Calculated properties

Q: What does r2SCAN+rVV10 give for polar orthorhombic (Pca21) HfO2 with Ce on 6.25% of the cation sites, with the dopants filling adjacent cation planes in turn, normal to the polar phase's b axis (stress-free, Hf30Ce2O64 cell)?
A: The mean Bader charge of Ce is 2.42 e, the mean Bader charge of Hf is 2.73 e and the mean Bader charge of O is -1.36 e.

Task: estimate the r2SCAN+rVV10 result for Ce-doped antipolar orthorhombic Pbca Hf$_{0.5}$Zr$_{0.5}$O$_2$ with 3.12% of the cation sites occupied by Ce (relaxed lattice parameters and positions (zero stress), one Zr$_{16}$Hf$_{15}$CeO$_{64}$ SQS, no configurational averaging).
Answer: mean Bader charge of Ce 2.41 e, mean Bader charge of Hf 2.73 e, mean Bader charge of Zr 2.69 e and mean Bader charge of O -1.35 e

Q: What does r2SCAN+rVV10 give for the polar Pca2₁ phase of Hf$_{0.5}$Zr$_{0.5}$O$_2$ with 6.25 cat.% Ce (ε$_{xx}$ = ε$_{yy}$ = -3% referred to the polar phase's (001) plane, this phase's own lowest-energy orientation, one SQS realization, Hf$_{15}$Zr$_{15}$Ce$_2$O$_{64}$)?
A: The mean Bader charge of Ce is 2.41 e, the mean Bader charge of Hf is 2.73 e, the mean Bader charge of Zr is 2.69 e and the mean Bader charge of O is -1.34 e.

Q: What does r2SCAN+rVV10 give for P42/nmc tetragonal ZrO$_2$ containing 6.25% cerium on the metal sites (ε$_{xx}$ = ε$_{yy}$ = +3% referred to the polar phase's (111) plane, this phase's own lowest-energy orientation, one SQS realization, Zr$_{30}$Ce$_2$O$_{64}$) (remark: the tetragonal cell is distorted, and is tetragonal only on average)?
A: The mean Bader charge of Ce is 2.42 e, the mean Bader charge of Zr is 2.69 e and the mean Bader charge of O is -1.34 e.

Q: What does r2SCAN+rVV10 give for Ce-doped o-HfO$_2$ (Pca2₁) at 12.5% cation substitution with clustered dopants (no applied stress or strain, modeled with a Hf$_{28}$Ce$_4$O$_{64}$ cell)?
A: The mean Bader charge of Ce is 2.42 e, the mean Bader charge of Hf is 2.73 e and the mean Bader charge of O is -1.35 e.